Ge–Ge bond cleavage by water in the Ge cluster model Ge(GeH3)(OH)F-GeH3 in the aqueous phase, 3 additional explicit water molecules, pure water, associative mechanism by ωB97M-V/C-PCM//B3LYP-D4 (remark: this method missed its lab check; the change with temperature is unreliable; ωB97M-V's barriers for Ge and SiGe are far above those from measured etch rates) => log10 of the Eyring rate per bond in s⁻¹ (80 °C, in pure water) -9.9, log10 of the Eyring rate per bond in s⁻¹ (160 °C, in pure water) -7.4
W (tungsten) (Pm-3n, No. 223), Br–vacancy complex, Br in V_W at the preferred W site, CN = 10 W, vacancy cost included, Br supplied by HBr with H2 given off by PBEsol on rescaled r2SCAN geometries (remark: not checked against measurements) => solution energy (without zero-point energy) 4.90 eV, solution energy (with zero-point energy from r2SCAN) 4.90 eV
decomposition of surface-bound CH3N(CH3)CH(O)CHN(CH3)CH3 to surface-bound CH3N(CH2)CHCH(O)N(CH3)CH3 and hydrogen adatom on Co(0001) by harmonic transition-state theory on optB88-vdW//rev-vdW-DF2 (remark: the same calculation in rev-vdW-DF2 missed its lab check on barriers) => log10 of the forward rate constant in s⁻¹ (200 °C) 5.1, log10 of the forward rate constant in s⁻¹ (300 °C) 6.4, log10 of the forward rate constant in s⁻¹ (400 °C) 7.4, log10 of the backward rate constant in s⁻¹ (300 °C, per site at unit coverages) 4.6
polar Pca2_1 Hf0.5Zr0.5O2(111) slab between the (0001) faces of two ruthenium electrodes shorted together, 6 cation planes thick, ordered alloy, hcp Ru strained to fit the film, abrupt single-domain model, polarization counted from cubic fluorite, with Mg in place of all the outermost cations and 1 O removed for each outermost cation at its top interface, polarized away from the top interface by r2SCAN+rVV10 (remark: not checked against measurements) => out-of-plane polarization in the film's middle as a share of the bulk's 71 %